Simulation summary

1. the gas-phase reaction Te(NH2)2 → Te(NH2) + NH2: a collision-limit estimate on r2SCAN-D4//PBE0-D3(BJ) (remark: not checked against measurements) log10 of an upper bound on the high-pressure rate constant in s⁻¹ (200 °C) -5.3, log10 of an upper bound on the high-pressure rate constant in s⁻¹ (300 °C) -1.2, log10 of an upper bound on the high-pressure rate constant in s⁻¹ (400 °C) 1.6
2. Al(N(CH₃)₂)F* → AlF* + N(CH₃)₂* on the Al-terminated γ-TiAl(110) surface: harmonic transition-state theory on optB88-vdW//rev-vdW-DF2 (remark: the same calculation in rev-vdW-DF2 missed its lab check on barriers) log10 of the forward rate constant in s⁻¹ (200 °C) 4.1, log10 of the forward rate constant in s⁻¹ (300 °C) 5.7, log10 of the forward rate constant in s⁻¹ (400 °C) 6.8, log10 of the backward rate constant in s⁻¹ (300 °C, per site at unit coverages) 9.0
3. tetragonal TiTaN₂ [I4₁/amd], Cu_Ta, alloy with an ordered atomic arrangement: r2SCAN (remark: not checked against measurements) solution energy (against bulk Cu and bulk Ta) 2.02 eV
4. gas-phase reaction CH3Br → CH3 + Br: PBE0-D3(BJ) bond dissociation enthalpy at 298 K 289.2 kJ/mol, reaction entropy at 298 K and 1 bar 124 J/(mol K)
5. tetragonal CaRh₂Si₂ [I4/mmm], relaxed using the r2SCAN functional: PBEsol + Boltzmann transport with a constant relaxation time (remark: the same calculation in r2SCAN missed its lab check on Hall coefficients for a constant mean free path; the mean Hall coefficient's sign depends on the scattering that is assumed) ordinary weak-field Hall coefficient at 295 K (negative if electron-like) (field along a) 3.40 ×10⁻¹⁰ m³/C, ordinary weak-field Hall coefficient at 295 K (negative if electron-like) (field along c) -0.623 ×10⁻¹⁰ m³/C, ordinary weak-field Hall coefficient at 295 K (negative if electron-like) (averaged over directions) 2.06 ×10⁻¹⁰ m³/C
6. ZnO, (In_Zn + Va_Zn) complex, charge 0, spin 1/2, about C1 symmetry, nucleus: Zn with 4 O at 1.94 to 2.00 Å, 2.0 Å from the atom with the most spin: r2SCAN on HSE06 geometries (remark: the isotropic part lacks core polarization) isotropic ⁶⁷Zn hyperfine coupling a -19.1 MHz, axial ⁶⁷Zn hyperfine coupling b (A∥ = a + 2b) -2.15 MHz
7. Rh(211) with adsorbed SiHCl₃: rev-vdW-DF2 (remark: this method missed its lab check; some starts fell apart, so it may be short-lived) adsorption energy (negative if bound) -0.93 eV, formation energy (against HCl(g), SiH4(g) and H2(g)) -3.35 eV
8. the gas-phase dissociative electron attachment e⁻ + SnMeBr → SnMe + Br⁻: r2SCAN-D4//ωB97X-D3(BJ) (remark: not checked against measurements) thermochemical threshold energy at 0 K 0.18 eV
9. amorphous In-Ga mixed oxide with a molar In-to-Ga ratio of 3:1, In atom (bonded to 6 O; 3.98 Å from the defect) at an O vacancy (charge 0; the missing O was bonded to 3 In and 1 Ga; nearest metals Ga at 1.5 Å, In at 1.8 Å, In at 2.4 Å, In at 3.3 Å and Ga at 3.3 Å): LAK on r2SCAN geometries (remark: such values missed their lab check, which had only other elements; a learned potential made the glass) quadrupole coupling C_Q of ¹¹⁵In -127 MHz
10. 4H-SiC [P63mc], Ni on Si's site, on the hexagonal site of Si, net spin 3 μB at charge -1 and 2 μB at charge -2: DD-r2SCAN (remark: such values missed their lab check) emission width at 0 K (electron capture at charge -1) 0.37 eV, emission width at 0 K (hole capture at charge -2) 0.36 eV
11. a-Si₃N₄ (NH₂ areal density = 4.3 nm⁻², NH areal density = 4.3 nm⁻²), etch step (*N)SiF3 + H2O(g) → *NH + SiF3(OH)(g) (H2O breaking the last Si-N back bond; once the site has reacted with 2 HF; the site also has a dative bond to *NH2), target Si starting with three Si–F bonds (1.61, 1.61, 1.63 Å) and two Si–N bonds (1.73, 2.15 Å), 1.73 Å bond severed, in-plane cell area 1.16 nm²: r2SCAN+rVV10 (remark: its edge-sharing tetrahedra may be unusually reactive; one patch of a glass that a learned potential made; one site of one small amorphous model; the surface is metastable, as it has a lower form) zero-point correction to the reaction energy (from the separated reactants to the separated products) 0.03 eV
12. gas-phase silylation reaction BBr₃ + Si₂H₆ → BBr₂SiH₃ + SiH₃Br: transition-state theory with Eckart tunneling on PBE0-D3(BJ)//ωB97X-D3(BJ) (remark: not checked against measurements) log10 of the rate constant in cm³ molecule⁻¹ s⁻¹ (100 °C, high-pressure limit) -32.1, log10 of the rate constant in cm³ molecule⁻¹ s⁻¹ (200 °C, high-pressure limit) -28.4, log10 of the rate constant in cm³ molecule⁻¹ s⁻¹ (300 °C, high-pressure limit) -26.0, log10 of the rate constant in cm³ molecule⁻¹ s⁻¹ (400 °C, high-pressure limit) -24.4
13. tetragonal (P42/nmc) HfO2 with Bi on 12.5% of the cation sites and compensating vacancies on 3.12% of the O sites, stress-free, one quasi-random Hf28Bi4O62 cell: r2SCAN+rVV10 (remark: not checked against measurements; the tetragonal cell is distorted, and is tetragonal only on average) shortest edge of the pseudocubic cell 5.109 Å, middle edge of the pseudocubic cell 5.113 Å, longest edge of the pseudocubic cell 5.197 Å
14. amorphous In-Ga-Zn-O (In:Ga:Zn = 2:2:1), O atom (of a hydroxyl; neighbours Ga at 1.96 Å (which has 5 O), In at 2.37 Å (5 O), In at 2.40 Å (6 O); H at 0.976 Å; 0.98 Å from the defect) at interstitial H (charge +1; as a hydroxyl; nearest metals Ga at 2.4 Å, In at 2.6 Å, In at 2.7 Å, In at 3.0 Å and Ga at 3.3 Å): r2SCAN with a full core hole (remark: such values missed their lab check; a learned potential made the glass; includes a lasting rearrangement of the glass) shift of the onset of the O K-edge absorption (relative to the same atom without the defect) 1.94 eV, shift of the centroid of the O K-edge absorption (relative to the same atom without the defect) 0.79 eV
15. CH₂C* dissociation to CHC* + H* at the (0001) surface of ruthenium: RPBE//rev-vdW-DF2 (remark: not checked against measurements) reaction energy (each species adsorbed separately) 0.05 eV
16. cubic RuAl [Pm3̄m], Pd_Ru: optB86b-vdW on r2SCAN geometries (remark: not checked against measurements) solution energy (against bulk Pd and bulk Ru) -0.96 eV